DFT results

bare (010) β-Ga₂O₃, surface Ga atom (bonded to 3 O, and to N of the adsorbate; 0.1 Å above the adsorbate-free surface's top heavy atom) beside reacted SiH(NMe2)3 (split into C4H12N2Si (on Ga and O), H (on Ga) and C2H6N (on Ga)), adsorbed at an areal density of 0.73/nm² by HSE06 ΔSCF on r2SCAN+rVV10 geometries (remark: its lab check passed, but had no case like this; the surface is metastable, as it has a lower form; its calibration, in a metal, may not carry over; other products may be lower) => binding energy E_b of the gallium 2p3/2 level with respect to the vacuum level of the surface without adsorbates (calibrated to one measured line) 1122.78 eV